Computed values

| Formula | Space group | Functional | Result |
|---|---|---|---|
| Ta3TiP4 | C2 | r2SCAN | mean bond length at the Ti site for 6-fold coordination 2.524 Å; mean bond length at the Ta site for 6-fold coordination 2.531 Å |
| Ti₂Hf₂P₅ | C2/m | r2SCAN | mean bond length at the Ti site for 6-fold coordination 2.522 Å; mean bond length at the Hf site for 6-fold coordination 2.573 Å |
| TiIn₂Se₃ | P2₁/m | rev-vdW-DF2 | mean bond length at the Ti site for 6-fold coordination 2.604 Å |
| Bi₂RuTiO₈ | Amm2 | r2SCAN | mean bond length at the Ti site for 6-fold coordination 1.951 Å |
| TiP₄ | C2/c | r2SCAN | mean bond length at the Ti site for 6-fold coordination 2.488 Å |
| Sn₂TiZrS₄Se₄ | P-1 | r2SCAN+D3(BJ) | mean bond length at the Ti site for 6-fold coordination 2.517 Å |
| Zr₂TiHfSe₂Te₆ | P1 | r2SCAN+D3(BJ) | mean bond length at the Ti site for 6-fold coordination 2.765 Å |